- nickel monosilicide in Pnma, C atoms randomly occupying interstitial sites, concentration of 12.0 per 100 lattice sites, initially placed at the site identified by a DFT search: DFT (PBEsol) (remark: the interstitials may not be on their most stable site; a cell changed shape, which a film might not allow; not fully relaxed) smallest nearest-neighbour separation between carbon atoms 3.00 Å, d_min(C–Ni) 1.88 Å, d_min(C–Si) 1.81 Å, smallest nearest-neighbour separation between nickel atoms 2.45 Å, d_min(Ni–Si) 2.18 Å, smallest nearest-neighbour separation between silicon atoms 2.46 Å
- an extra H atom in amorphous Ta4N5, in one cell, at the highest saddle of the easiest endless path, with nearby atoms Ta 1.72, Ta 1.80, Ta 2.00 Å away: DFT (r2SCAN) (remark: a learned potential made the glass) partial charge on hydrogen from Bader analysis -0.47 e, approximate partial volume of H 2.3 Å3, maximum host-atom displacement (N atom) 0.23 Å
- reactant complex of the gas-phase reaction HfCpCl3 + Si(OH)3(Si(OH)3) → Hf(Si(OH)3)CpCl2 + SiCl(OH)3, singlet; second reactant: a molecular model of an oxygen vacancy, which is an Si-Si bond; surface modeled: silica: r2SCAN-D4//ωB97X-D3(BJ) (remark: not checked against measurements) H_rel (298 K, separated reactants as zero) -93.9 kJ/mol
- dried a-SiO2 with strained, exposed Si sites and 1.4 free OH/nm², reaction MoCl5 → MoCl4* + Cl* at a full inhibitor layer of butanethiol (bound by BuSH → C4H9S* + H*; 0.7 per nm²), 1.45 nm² periodic slab, gas held at 10 Pa: transition-state theory on r2SCAN+rVV10 (remark: not checked against measurements; one patch of a glass that a learned potential made; the product can fall back, so it assumes a further step that takes 1 s; the slab has a lower form; with estimated vibrations) log10(net TOF / s⁻¹) at 250 °C, without competing reactions -2.5, log10(net TOF / s⁻¹) at 400 °C, without competing reactions -4.4, log10(net TOF / s⁻¹) at 550 °C, without competing reactions -6.1
- α-trisilicon tetranitride, zirconium substituting for silicon, 6c Wyckoff site, 4 N neighbors, mean distance 1.74 Å: hybrid DFT (HSE06) (remark: a further charge may be stable) highest stable charge state 0.00 e
- baddeleyite-type hafnium(IV) oxide, hydrogen interstitial adjacent to a nitrogen interstitial, charge 0, C1 symmetry, local vibrational mode: the 3rd highest of 4, a bend or wag of H across its bond to N: PBEsol at r2SCAN's lattice harmonic wavenumber ν̃ 961 cm⁻¹
- wz-AlN with Sc on 16.7% of all cation sites, ordered into alternate cation layers along c, zero stress, Al40Sc8N48 supercell, homogeneous polarization switching via the layered hexagonal phase: DFT (PBEsol) (remark: not checked against measurements) activation barrier for ferroelectric switching 124.0 meV per formula unit, energy of the switched state relative to the initial state, with the dopant sites unchanged 0.0 meV per formula unit
- polar orthorhombic (Pca21) Hf0.5Zr0.5O2 with Ti on 6.25% of the cation sites, (001) film at 0% biaxial strain, one quasi-random Hf15Zr15Ti2O64 cell, single domain, axis 1 the long one and 3 along the polarization as counted from fluorite: r2SCAN+rVV10 clamped-ion piezoelectric coefficient e33 0.65 C/m², piezoelectric tensor component e33, internal-displacement contribution -2.47 C/m², clamped-ion C33 440 GPa
- fragmentation of a free GaBr molecule into atomic gallium and the Br⁻ anion upon electron capture: PBE0-D3(BJ)//ωB97X-D3(BJ) (remark: not checked against measurements) thermochemical threshold at 0 K 0.91 eV
- Hf in place of one Pt atom 4.0 Å below the Si-terminated PtSi(011) surface, axes b < a < c: rev-vdW-DF2 (remark: this method missed its lab check on pure metals) substitutional energy of Hf at the Pt site (μ_Hf and μ_Pt from the pure solids) 0.67 eV
- In2O3 (amorphous), O atom (bonded to 4 In; 3.53 Å from the defect) at an O vacancy (charge +2; the missing O was bonded to 4 In; nearest metals In at 1.9 Å, In at 2.3 Å, In at 2.6 Å, In at 2.8 Å and In at 3.0 Å): LAK on r2SCAN geometries (remark: such values missed their lab check; a learned potential made the glass) ¹⁷O quadrupole coupling C_Q (eQV_zz/h) -1.88 MHz
- NEt3 adsorbed on Ru(0001), with a quarter layer of O in hcp hollows (2×2), molecular adsorbate, areal density 0.99 nm⁻²: vdW-DF2 (remark: not checked against measurements) E_ads (negative for stable adsorption) -0.82 eV
- Al(N(CH3)2)Cl adsorbed on Al/Ir-terminated IrAl(110): optB88-vdW//rev-vdW-DF2 (remark: the same calculation in rev-vdW-DF2 missed its lab check) ΔE_f (vs. Al(s), CH4(g), NH3(g), HCl(g), H2(g)) -2.35 eV
- the gas-phase dissociative electron attachment e⁻ + Si(vinyl) → Si⁻ + C2H3: CCSD(T)//ωB97X-D3(BJ) (remark: not checked against measurements) thermochemical threshold at 0 K 2.01 eV
- c-elemental silicon, scandium interstitial, charge 0, spin 3/2, about Td symmetry, nucleus: Si with 4 Si at 2.34 to 2.35 Å, 4.54 Å from the atom with the most spin, mean of 12 alike: DD-PBE0 on HSE06 geometries (remark: the ground state is unsure; sensitive to the k-mesh; the isotropic part lacks core polarization) ²⁹Si Fermi contact term -8.49 MHz, axial spin-dipolar term b of the ²⁹Si A-tensor (A∥ = a_iso + 2b) -0.05 MHz
- zinc-blende-type GaN alloyed with Mg and Zr at cation fractions of 4.17% and 4.17%, respectively, stress-free, Ga44Mg2Zr2N48 SQS supercell, one configuration: HSE06 on r2SCAN+rVV10 geometries (remark: not checked against measurements) total energy relative to the wurtzite structure 34.1 meV per formula unit
- B-substituted Al0.67Sc0.33N in the layered hexagonal phase, kept flat, with B at 16.7% cation-site occupancy, epitaxial constraint: wurtzite-phase (0001), biaxial strain -2%, single quasirandom configuration, Al24Sc16B8N48: DFT (PBEsol) (remark: not checked against measurements) lattice constant a 3.158 Å, cell length c 4.828 Å
- the aqueous equilibrium [Ni(C3H4N2)(H2O)5]²⁺ ⇌ [Ni(C3H4N2)(OH)(H2O)4]⁺ + H⁺, ligand, in any protonation state: imidazole: ωB97M-V/C-PCM//B3LYP-D4 with no outer waters and a literature proton hydration energy (remark: the same calculation in ωB97M-V/SMD missed its lab check) acid dissociation exponent at 25 °C 10.0
- gas-phase dissociation MoCl3(NMe2)⁺ → MoCl3 + NMe2⁺: ωB97M-V//ωB97X-D3(BJ) (remark: not checked against measurements; a ground state's spin is unsure; the ion is taken intact, though it has a lower isomer) energy of dissociation at 0 K 3.95 eV
- hydroxylated (0001) surface of hexagonal La2O3 with 10.0 OH groups per nm², reaction O-H* + HfCl4 → O-HfCl3* + HCl, 1.20 nm² of surface per supercell: ωB97M-V//r2SCAN+rVV10 (remark: not checked against measurements; other bonds change too; the slab has a lower form; the surface has many forms, and lower ones may exist) E(adsorbed products) − E(separated reactants) -2.74 eV, E(separated products) − E(separated reactants) -2.29 eV, ΔE_des (gaseous product) 0.46 eV
- TiO2:Y (rutile, 2 Y_Ti + 1 V_O in 8 f.u.), fully strained single-domain (101) epilayer on SnO2, lowest-energy configuration sampled, SG P1, axes as in ideal rutile, at 0 K and constant strain: DFT (LDA) (remark: the same calculation in r2SCAN+rVV10 missed its lab check; undoped rutile TiO2 comes out much too soft) minimum principal static relative permittivity 13.8, intermediate principal static dielectric constant 38.8, static relative permittivity ε_r (maximum principal value) 46.5
- first activated complex formed as H3PO4 breaks the Si–N bond of Si(NH2)(OH)2–N(SiH3)2 (a cluster mimicking silicon nitride) in aqueous medium, 3 further explicit waters, etchant at 1 mol/L, associative path; at this point: Si-O forms: ωB97M-V/SMD//B3LYP-D4 bond order (Wiberg) of the Si–N linkage to the departing fragment 0.75, central Si atomic charge (IAO) 1.84 e, charge of the departing N atom in the intrinsic atomic orbital basis -1.34 e, Wiberg bond index (WBI) for the incipient Si–O bond 0.15
- gaseous BMe2(O2CH), name: (formato)dimethylborane: binary-encounter-Bethe (BEB) theory on Hartree-Fock orbitals with an ωB97M-V threshold (remark: not checked against measurements) maximum total electron-impact ionization cross section 11.7 Å², incident electron energy at maximum ionization cross section 84 eV
- copper in Fm-3m, [001] step on the (110) surface, not reconstructed, height of one monolayer: LDA on rescaled PBEsol geometries (remark: not checked against measurements; not resolved from the numerical error) prefactor A of the repulsive energy per unit length A/w² between steps a distance w apart 27 meV Å
- W2CoB2 in Immm: r2SCAN + Boltzmann transport (remark: this method missed its lab check) ρ_ph along the a axis at 295 K 17.9 μΩ-cm, phonon-limited electrical resistivity along b at 295 K 13.5 μΩ-cm, c-axis phonon-limited resistivity at 295 K 24.9 μΩ-cm, directionally averaged electron-phonon resistivity at 295 K 17.7 μΩ-cm
- fluorinated wurtzite ZnO(10-10), with 11.9 F per nm², reaction Zn* + TMEDA(g) → Zn(TMEDA)* (TMEDA = tetramethylethylenediamine) at a top Zn atom (originally bonded to 4 F and 1 O), 1.34 nm² cell: rev-vdW-DF2//r2SCAN+rVV10 (remark: not checked against measurements; a state may be metastable; the surface is metastable, as it has a lower form) reaction energy of ligand uptake -1.69 eV
- platinum in Fm-3m, neutral vacancy: PBEsol on rescaled r2SCAN geometries (remark: not checked against measurements; run without spin, though r2SCAN would give the crystal moments) defect formation energy 0.83 eV [observed: Pt (Fm-3m): vacancy formation energy = 1.4 eV (quenched-in resistivity)]
- gas-phase dissociative ionization e⁻ + Nb(NtBu)Br → Nb(NtBu)⁺ + Br + 2 e⁻: r2SCAN-D4//ωB97X-D3(BJ) (remark: not checked against measurements) thermochemical threshold at 0 K 10.60 eV
- CsCl-type RhAl(110) under a thin melt-quenched Al2O3 layer, layer of 50 atoms per nm², mean of 2 samples, 100 Å² surface cell: LAK + Boltzmann transport (remark: the same calculation in r2SCAN missed its lab check on pure metals; a learned potential made the layer; a wider cell would probably scatter more) surface diffuseness 1 − p (0 = fully specular) 0.349, Δρ·d per surface, thick-film limit, averaged over current directions 10.23 μΩ cm nm, surface-scattering contribution to the resistivity–thickness product per surface, thick-film limit, current along [001] 11.87 μΩ cm nm, surface-scattering contribution to the resistivity–thickness product per surface, thick-film limit, current along [1-10] 8.73 μΩ cm nm
- La4Al5Br2 in Cmmm, r²SCAN meta-GGA geometry, axes labelled b, a, c from longest to shortest: DFT (PBEsol) ballistic conductance per unit area across the (111) plane 0.203 ×10¹⁵ S/m²
- bare W(110) surface, reaction HfCp2Me2 → Hf(C5H5)2Me* + Me* (HfCp2Me2 = bis(cyclopentadienyl)dimethylhafnium) at a full inhibitor layer of aniline (bound by aniline → C6H6N* + ½ H2; 2.0 per nm²), 1.48 nm² periodic slab, gas held at 10 Pa: transition-state theory on optB88-vdW//r2SCAN+rVV10 (remark: not checked against measurements; from a constrained structure, not a true saddle; the product can fall back, so it assumes a further step that takes 1 s; with estimated vibrations) log10(net TOF / s⁻¹) at 150 °C, without competing reactions -15.9, log10(net TOF / s⁻¹) at 250 °C, without competing reactions -16.1, log10(net TOF / s⁻¹) at 350 °C, without competing reactions -16.1
- [Ni(C6H4O2)(H2O)4] species in an aqueous medium, octahedral, triplet, ligand bound by 2 phenolic O; ligand, in any protonation state: catecholate: B3LYP-D4/C-PCM with no outer waters (remark: a structure keeps a stray imaginary mode) bond length r(O-H) at the H bearing the most positive charge 0.971 Å, zero-point energy (ZPE) 481.8 kJ/mol, Ni coordination number 6